DFT results

hexagonal BN (0001) on top of cubic ScNiSb (110) by r²SCAN+rVV10 with HSE06 band edges → valence offset (film less substrate) -3.17 eV, conduction offset (film less substrate) 1.99 eV
I41/a HfGeO4(001) on P-3m1 Pr2O2Se(0001) by r²SCAN+rVV10 with HSE06 band edges (remark: 4f levels left out) → valence offset (film less substrate) -3.34 eV, conduction offset (film less substrate) -0.102 eV
Fm-3m PbS(111) on R-3m RbNdO2(0001) by r²SCAN+rVV10 with HSE06 band edges (remark: 4f levels left out) → valence offset (film less substrate) 2.47 eV, conduction offset (film less substrate) -1.87 eV
cubic KH (100) on top of orthorhombic BaNb2O6 (021) by r²SCAN+rVV10 with HSE06 band edges → valence offset (film less substrate) 2.25 eV, conduction offset (film less substrate) 2.41 eV